Calculations on an atomically thin sheet of ReMoS2Se2 with rev-vdW-DF2 (remark: doubtful) yield a work function Φ of 4.32 eV.

Calculations on InAl2PAs2 (Imm2) with DFT-LDA yield a calculated minimum vertical band gap of 1.497 eV.

With PW91, we obtain for CoZnO3 (R-3) (+0.5% uniaxial strain along [0001]) a total magnetic moment per atom of 0.20 μ_B/atom.

With DFT (PBE), we obtain for rhombohedral Ti2VTa2C5 (R-3m) (+1.5% biaxial strain parallel to (0001)) (remark: doubtful: the k-mesh, or the interpolation on it, may be too coarse) a mean density of states in a window of roughly ±0.2 eV centred on EF of 0.371 states/eV per atom.